Computed values

orthorhombic RuFe$_{2}$ (001) surface (No. 69), film thickness 18.7 Å | PBE | magnetic moment: 1.95 μ_B/atom
orthorhombic Mg$_{5}$Al$_{3}$ (No. 38), Pb-on-Al substitution (site 2 of 3), 1-in-24 replacement | PBE | cell length a: 5.037 Å | b-axis length: 6.127 Å | unit-cell parameter c: 10.57 Å | average distance from the dopant site to its 12 nearest neighbors: 3.160 Å | relative change in volume per atom: 1.175 %
trigonal Al$_{3}$P$_{2}$As (No. 156) | PET-MAD-S 1.6 (machine-learned potential) | enthalpy of formation: -0.69 eV per atom
PtNiGa2 (P4/mmm), (110) surface, 4.2 Å film | PBE | calculated E$_{gap}$: 0.00 eV
gallium bismuthide (GaBi), film, in (110) orientation,, thickness t ≈ 13 Å | PBE (remark: doubtful) | density of electronic states g(E) within roughly 0.2 eV on either side of the Fermi level: 0.050 states/eV per atom
trigonal W$_{2}$SnS$_{6}$ (No. 156) | LDA | density of electronic states g(E) within roughly 0.4 eV on either side of the Fermi level: 0.111 states/eV per atom
trigonal Sr$_{2}$PH (11$\bar{2}$0) surface (No. 156), film thickness 8.8 Å | PBE | E$_{vac}$ − E$_{CBM}$: 1.90 eV
hexagonal ZrSiC$_{2}$ (No. 186), Ga-on-Si substitution, 1-in-8 replacement | MS2 | calculated widest band gap in the vicinity of the Fermi level: 1.043 eV | calculated energy separation between the highest filled and lowest empty states: 0.000 eV
RuPdZnPb (P4mm) | PBEsol | average volume per atom: 16.0 Å³/atom
Ga$_{2}$TeSe, neutral Se antisite on the Te site in a sheet, cell size N$_{atoms}$ = 36 | HSE06 (remark: doubtful) | E$_{vac}$ − E$_{CBM}$: 3.69 eV
rhombohedral NaCoOTe (11$\bar{2}$0) surface (No. 160), film thickness 4.9 Å | PBEsol (remark: doubtful: the cells may differ in a second way, such as a distortion that only some of them made, so their differences needn't come from the stated change) | ionization energy: 3.79 eV
trigonal Si$_{3}$CGe$_{2}$ (No. 156), neutral C vacancy (4-fold site), 36-atom cell, μ$_{i}$ = μ$_{i}$(pure element) | rev-vdW-DF2 (remark: doubtful: it includes the strain energy of another functional's geometry) | energy of formation: -2.15 eV
orthorhombic HfTiGe$_{2}$Si$_{2}$ (110) surface (No. 22), film thickness 10.9 Å | PBEsol | work function: 4.04 eV
InAl2P3 (Imm2), (100) surface, 4.0 Å film | r2SCAN | specific surface energy: 0.74 J/m2
rhombohedral Hf$_{2}$Zr$_{2}$N$_{3}$ (11$\bar{2}$0) surface (No. 160), film thickness 6.4 Å | PBE | average nearest-neighbor distance: 2.121 Å | film thickness t from the outermost nuclear positions: 4.801 Å | shortest interatomic distance: 2.035 Å
trigonal InAl$_{2}$P$_{2}$As (No. 156) | HSE06 | calculated widest band gap in the vicinity of the Fermi level: 2.074 eV | calculated energy separation between the highest filled and lowest empty states: 2.074 eV